First-principles data

CH2N4 (space group P1) was studied in rVV10 (remark: without LO-TO splitting), where its top zone-centre optical mode equals 3210 cm⁻¹.